monoclinic Ga3LiO5 (space group C2/m) by r²SCAN -> density 5.59 g/cm³, energy above competing phases 141 meV/atom, cohesive energy 4.72 eV/atom